Compound; Case; Method; Remark; Result
missing O atom with 2 H atoms added, near the boundary of amorphous HfO2 on amorphous InGaZn4O7; at a depth of 0.9 Å in amorphous InGaZn4O7 from interface 2; TASK; "one site in one model; a metastable level in HSE06; the glass itself may hold the carrier; the passivant doesn't stay bonded at the defect; the defect moves or rebonds away from this site; includes a wider rearrangement of the stack; its depth differs with its charge; the same calculation in HSE06 missed its lab check"; defect level (+3/+2) above E_V of a-InGaZn4O7 0.06 eV
V_O near the a-Al2O3/a-InGaZn4O7 interface; site with 1 Ga, 1 In and 1 Zn neighbors in amorphous InGaZn4O7, 6.7 Å away from interface 2; HISS; "one site in one model; a metastable level in HSE06; the same calculation in HSE06 missed its lab check"; defect level (+1/0) above E_V of a-InGaZn4O7 2.17 eV